Simulation summary

| Compound | Symmetry | System | Method | Remark | m_e* [m₀] |
|---|---|---|---|---|---|
| rhombohedral WSTe | R3m | - | PBE+D3(BJ) | - | 0.52 |
| orthorhombic FeTeS | Pmn21 | - | GGA-PBEsol | doubtful: the gap is so narrow that the bands may be inverted | 1.32 |
| rhombohedral ordered InTe0.5Se0.5 | R3m | sheet, 2-layer | PBE+D4 | - | 0.14 |
| monoclinic ordered YBiSe1.5Te1.5 | Cm | sheet, 1 layer thick | PBE+D3(BJ) | - | 0.17 |